DFT results

Calculations on a rearranged form of amorphous Si3N4 with NH2 and NH, after replacing 0.9 NH2 per nm² by Br (1.16 nm² cell) with r2SCAN+rVV10 (remark: one patch of a glass that a learned potential made) yield a number of broken back bonds in the cell of 0.0.
With r2SCAN+rVV10, we obtain for H-covered TiN(100) at a coverage of 22.4 H atoms/nm², starting from the clean surface (surface unit cell of 0.71 nm²) (remark: a rebuilt layer, which a real surface needn't reach) a number of broken back bonds in the cell of 12.
With r2SCAN+rVV10, we obtain for initially bare RuAl(110), after adsorbing 23.9 F per nm² (1.00 nm² cell) (remark: a rebuilt layer, which a real surface needn't reach; r2SCAN+rVV10's magnetism here may be an artefact) a number of broken back bonds in the cell of 50.
Calculations on initially bare MgO(100), after replacing 5.7 O per nm² by 2 F each (surface unit cell of 1.41 nm²) with r2SCAN+rVV10 (remark: a rebuilt layer, which a real surface needn't reach) yield a number of broken back bonds in the cell of 4.
Calculations on aluminum (110) surface, bare before adsorption, with 4.4 × 10¹⁴ Br atoms/cm² adsorbed (surface unit cell of 0.90 nm²) with r2SCAN+rVV10 yield a number of broken back bonds in the cell of 0.0.
With r2SCAN+rVV10, we obtain for restructured clean m-HfO₂(001) after substituting 2 F for each of 11.4 O atoms per nm² (surface unit cell of 1.05 nm²) (remark: a rebuilt layer, which a real surface needn't reach) a number of broken back bonds in the cell of 12.
Calculations on HBr/Si(100) at a coverage of 0.8 HBr per nm², starting from the clean p(2×2) buckled-dimer surface (surface unit cell of 1.18 nm²) with r2SCAN+rVV10 yield a number of broken back bonds in the cell of 0.0.
Calculations on platinum (111) surface, bare before adsorption, with 11.2 × 10¹⁴ H atoms/cm² adsorbed (surface unit cell of 0.80 nm²) with r2SCAN+rVV10 (remark: r2SCAN+rVV10's magnetism here may be an artefact) yield a number of broken back bonds in the cell of 0.0.
With r2SCAN+rVV10, we obtain for initially bare wurtzite ZnO(10-10), after adsorbing 3.0 HF per nm² (1.34 nm² cell) a number of broken back bonds in the cell of 0.0.
Calculations on Cl-covered GaAs(110) at a coverage of 11.8 Cl atoms/nm², starting from the clean surface (surface unit cell of 1.35 nm²) with r2SCAN+rVV10 (remark: a rebuilt layer, which a real surface needn't reach) yield a number of broken back bonds in the cell of 17.
With r2SCAN+rVV10, we obtain for HBr-covered InP(110) (2.0 HBr/nm², initially bare) (surface unit cell of 1.47 nm²) a number of broken back bonds in the cell of 0.0.
Calculations on molybdenum (100) surface, bare before adsorption, with 10.1 × 10¹⁴ N atoms/cm² adsorbed (surface unit cell of 0.79 nm²) with r2SCAN+rVV10 (remark: a rebuilt layer, which a real surface needn't reach; r2SCAN+rVV10's magnetism here may be an artefact) yield a number of broken back bonds in the cell of 4.
With r2SCAN+rVV10, we obtain for initially bare cubic TaN(100), after replacing 10.4 N per nm² by O (surface unit cell of 0.77 nm²) (remark: a rebuilt layer, which a real surface needn't reach; the starting surface has a lower form) a number of broken back bonds in the cell of 8.
Calculations on the surface obtained by adsorbing 9.9 HF per nm² on bare a-Al₂O₃ (surface unit cell of 1.11 nm²) with r2SCAN+rVV10 (remark: a rebuilt layer, which a real surface needn't reach; one patch of a glass that a learned potential made; the slab may be too thin) yield a number of broken back bonds in the cell of 12.